[LDA] Pd3P2S8 (P-3m1): hole effective mass (harmonic mean over directions) = 1.210 m0
[PBEsol] Sn2SiGeO8 (Pmmm), -1% biaxial strain in the (001) plane: hole effective mass (harmonic mean over directions) = 1.709 m0, total energy per atom referenced to zero strain = 4.235 meV/atom, mean in-plane normal stress in the tension-positive convention = -6.317 GPa
[PBEsol] Zn5S3Se2 (R3m), at 1 GPa: hole effective mass (harmonic mean over directions) = 0.329 m0
[mBJ] tetragonal Pb₂HfTiO₆ (P4/mmm), at 6 GPa: hole effective mass (harmonic mean over directions) = 0.518 m0
[PBEsol+D3(BJ)] BiSbS3, sheet, +6% biaxial strain in its plane (remark: doubtful: the gap is so narrow that the bands may be inverted): hole effective mass (harmonic mean over directions) = 1.177 m0
[PBE] GeSiO4 (Fmmm), at 3 GPa (remark: doubtful): hole effective mass (harmonic mean over directions) = 1.716 m0
[rev-vdW-DF2] monoclinic Mg₂SnGeO₄ (Cm): hole effective mass (harmonic mean over directions) = 0.674 m0
[PBE] monoclinic Li₂TaNbO₆ (C2), +1.5% [010] uniaxial strain, lateral dimensions fixed: hole effective mass (harmonic mean over directions) = 1.583 m0, total energy per atom referenced to zero strain = 1.471 meV/atom, axial stress under uniaxial loading (tensile positive) = 2.950 GPa
[PBE] tetragonal BST50 (BaSrTi₂O₆) (P4mm) (remark: doubtful): hole effective mass (harmonic mean over directions) = 1.284 m0
[PW91] Li2HfWO6 (R3), -4.5% uniaxial strain along [0001], other dimensions held (remark: doubtful): hole effective mass (harmonic mean over directions) = 3.247 m0
[PBE] monoclinic GeSi₅N₈ (Pm), -1.5% axial strain in the [010] direction (remark: doubtful): hole effective mass (harmonic mean over directions) = 1.206 m0
[r2SCAN] rhombohedral La₂ZnZrO₆ (R3̄): hole effective mass (harmonic mean over directions) = 0.982 m0
[PBEsol] Bi2Te3 (R-3m), -0.75% biaxial strain in the (0001) plane (remark: doubtful: the gap is so narrow that the bands may be inverted): hole effective mass (harmonic mean over directions) = 0.056 m0 [experiment: unstrained Bi2Te3 (R-3m): hole mass 0.21 m_e (300 K)]
[PBEsol] cubic CaZrO3 (Pm-3m), at 4.5 GPa (remark: doubtful): hole effective mass (harmonic mean over directions) = 1.241 m0
[PBE] Pb2ZrHfO6 (Pmm2), -0.8% uniaxial strain along [001] (remark: doubtful): hole effective mass (harmonic mean over directions) = 0.613 m0
[PBEsol] orthorhombic scandium tantalate (ScTaO₄) (Cmmm): hole effective mass (harmonic mean over directions) = 2.167 m0
[r2SCAN] TiPtS4 (P2/m), on the lattice of ZrPtS4: hole effective mass (harmonic mean over directions) = 0.578 m0
[PBEsol] rhombohedral ScInO₃ (R32): hole effective mass (harmonic mean over directions) = 1.363 m0
[PBEsol] Al3GaSb2As2 (Pmm2): hole effective mass (harmonic mean over directions) = 0.140 m0, G_H = 33.75 GPa, Young's modulus E in the Hill approximation = 85.50 GPa, Poisson's ratio (Voigt–Reuss–Hill average) = 0.267, empirically predicted hardness H_V = 5.097 GPa
[WC] rhombohedral InGa₃O₆ (R3), biaxial ε_∥ = +1.5%, (0001) plane: hole effective mass (harmonic mean over directions) = 1.808 m0
[PBE] rhombohedral bismuth scandate (BiScO₃) (R3m): hole effective mass (harmonic mean over directions) = 1.696 m0
[AM05] 2H delafossite copper indium oxide, +2% axial strain in the [0001] direction (remark: doubtful: the gap is so narrow that the bands may be inverted): hole effective mass (harmonic mean over directions) = 2.848 m0
[r²SCAN+rVV10] rhombohedral PZT 50/50 (Pb₂ZrTiO₆) (R3m): hole effective mass (harmonic mean over directions) = 0.655 m0
[GLLB-SC] vacancy-ordered double perovskite Rb2SnBr6 (Fm-3m), +1% biaxial strain in the (110) plane, other dimensions held (remark: doubtful): hole effective mass (harmonic mean over directions) = 1.588 m0